First-principles data

With DFT-r2SCAN, we obtain for the (112) surface of ZrWSi [Pnma] a workfunction of 4.21 eV.
With DFT-HSE06, we obtain for AlGeTe [P-3m1, #164] a calculated bandgap of 1.28 eV.
Calculations on Mn7Fe5Ge6 [Amm2, #38] with DFT-r2SCAN yield a mass density of 7.61 g cm⁻³, a formation energy with respect to competing phases of 26 meV per atom, a cohesive energy of 3.98 eV/atom and a density of states at the Fermi energy of 0.46 per eV per atom.
With DFT-r2SCAN, we obtain for Cs2AgVS4 [Fddd, #70] a mass density of 3.68 g cm⁻³, a formation energy with respect to competing phases of 18 meV per atom and a cohesive energy of 3.74 eV/atom.
Calculations on Ca15AgGe16N32 [I-4] with DFT-r2SCAN yield a volume of 13.2 Å³ per atom.
With DFT-r2SCAN, we obtain for FeNi2Ir2 [R-3m] (remark: the magnetic order is undecided) a maximum local magnetic moment of 3.09 μB, a magnetization of 0.85 T, an abs(P(EF)) of 36 % and an energy of the lowest non-ferromagnetic order relative to the ferromagnetic state of 0.0 meV per magnetic atom.
Calculations on CdZn2F6 [Pbcn, #60] with DFT-r2SCAN yield a shear modulus G of 27 GPa and a modulus of elasticity in tension of 71 GPa.
Calculations on RbSc21Se30 [C2/m] with DFT-r2SCAN yield a mass density of 4.17 g cm⁻³, a cohesive energy of 5.04 eV/atom and a density of states at the Fermi energy of 0.156 per eV per atom.
With DFT-PBEsol, we obtain for PaSnGe [Cmcm, #63] a volume of 22.7 Å³ per atom.
With the study of a defect (r²SCAN, against HSE06's band edges, with one trapped carrier's self-interaction removed), we obtain for a N atom occupying an O lattice site (N_O) in MgAu2HfO4 [C2/c, #15] an energy of formation of the defect with the Fermi energy at the gap centre, in the growth limit that favours it of 3.84 eV.
With the study of doping limits (r²SCAN, against HSE06's band edges), we obtain for Cu2SiO3 [C2/c, #15] an EF − EV at the p-type doping limit of -0.30 eV and an n-type Fermi-level pinning position below the conduction band edge of 1.20 eV.
With DFT-r2SCAN, we obtain for a (100) slab of PtIn14Ge6S28 [P-1, #2] (remark: perhaps lowered by a distortion) a specific surface energy of 0.30 J/m².
With DFT-r2SCAN, we obtain for LiSn2Te3 [P4/mmm, #123] a shear modulus G of 16 GPa and a modulus of elasticity in tension of 43 GPa.
With r²SCAN+rVV10, we obtain for TlInGe4Se6S4 [I-4] an enthalpy of formation of -0.36 eV/atom.
Calculations on Bi3MoO6Cl3 [C2/m] with r²SCAN+D4 yield a mass density of 6.84 g cm⁻³.
Calculations on Sc3TaN4 [Cmmm, #65] with DFT-r2SCAN yield a bulk modulus of 248 GPa.
With DFT-HSE06, we obtain for LaRhSn [P-62m] a calculated bandgap of 0.00 eV. Experimentally, it has a band gap of 0 eV (ZrNiAl type, a metal, no gap).
Calculations on Mn2Fe2NiBi4 [C2/m] with DFT-r2SCAN yield a magnetic moment per atom of 1.47 Bohr magnetons per atom.
Calculations on PtInSn [F-43m, #216] with r²SCAN+rVV10 yield a magnetic moment per atom of 0.00 Bohr magnetons per atom.
With r²SCAN+rVV10, we obtain for the (21-30) surface of w-BN [P63mc] a specific surface energy of 2.68 J/m².
With the study of doping limits (r²SCAN+rVV10, against HSE06's band edges), we obtain for Na2MgSnS4 [P2/m, #10] an EF − EV at the p-type doping limit of 0.82 eV, an n-type Fermi-level pinning position below the conduction band edge of -0.53 eV and a lower of the n-type and p-type doping limits of -0.53 eV.
With r²SCAN+U, we obtain for CaCo7Al16O32 [P-43m, #215] (remark: the magnetic order is undecided) a magnetic moment per atom of 0.05 Bohr magnetons per atom.
With DFT-HSE06, we obtain for GdYGaAlO6 [P-1] an enthalpy of formation of -3.12 eV/atom.
Calculations on AgCuZnSiS4 [I-4, #82] with DFT-HSE06 yield an enthalpy of formation of -0.66 eV/atom.
Calculations on Rh2MnPb [Fm-3m, #225] with DFT-r2SCAN yield a shear modulus G of 51 GPa and a modulus of elasticity in tension of 140 GPa.
Calculations on ordered Hg0.5Zn0.5SiAs2 [I-42m, #121] (face: (0 0 1)) with a learned potential, on slabs that it relaxed and DFT didn't yield an area-weighted surface energy of the Wulff shape (MLIP-relaxed slabs, no DFT relaxation) of 0.71 J/m², a relative area of the predominant {hkl} family on the equilibrium crystal shape (ECS), from MLIP-optimized slabs without DFT reoptimization of 42 %, an equilibrium crystal shape (ECS) flatness (slabs relaxed by ML potential, not DFT) of 1.07, an elongation of the Wulff construction from slabs optimized with a machine learning interatomic potential but not with DFT of 1, an equilibrium morphology sphericity (slabs optimised by ML potential, not by DFT) of 0.96 and a proportion of the equilibrium habit covered by {001} faces, based on MLP-relaxed slabs without DFT re-relaxation of 10 %.
With HSEsol, we obtain for Cu16Hg8ThSi7Te32 [P-42m, #111] a mass density of 6.66 g cm⁻³ and a formation energy with respect to competing phases of 35 meV per atom.
With DFT-r2SCAN, we obtain for Sc2Al2C3 [R-3m, #166] a mass density of 3.54 g cm⁻³, a formation energy with respect to competing phases of -44 meV per atom and a cohesive energy of 6.04 eV/atom.
With HSEsol, we obtain for MgB2Se4 [I-4, #82] a calculated bandgap of 3.41 eV.
With DFT-r2SCAN, we obtain for a (001) slab of AcAsS [Pnma, #62] an ionization potential of 4.94 eV.
With DFT-r2SCAN, we obtain for a (001) slab of Ti5C4N [I4/m, #87] a specific surface energy of 1.66 J/m².
With DFT-r2SCAN, we obtain for a (20-21) slab of PtIn [P6_3/mmc, #194] a workfunction of 4.30 eV.